Simulation summary

| Compound | Space group | Case | Functional | Volume [A^3/atom] |
|---|---|---|---|---|
| tetragonal Mg$_4$SiGe | P4/mmm | 1 + 1 superlattice | DFT (PBE) | 22.3 |